intermetallic MgIn2Bi (P4/mmm, tetragonal)
functional: Meep, on r2SCAN+rVV10
wire-grid polarizer extinction ratio at 193 nm: 1.3 dB
transmission of the wire grid at 193 nm: 31 %

barium strontium oxide BaSr4O5 (R-3m, rhombohedral)
functional: r2SCANh
formation energy per atom: -2.91 eV/atom

potassium niobium tungsten oxide KNbWO6 (Ima2, orthorhombic)
functional: G0W0 with the Bethe-Salpeter equation (from r2SCAN)
calculated optical bandgap at the G0W0/BSE level: 3.99 eV
energy of the lowest-lying direct excitonic state at the G₀W₀+BSE level: 3.99 eV
calculated binding energy of the exciton associated with the optical gap: 0.94 eV

intermetallic NaAuIn2(170) (Cmcm, orthorhombic)
functional: r2SCAN+rVV10
vacuum work function: 3.56 eV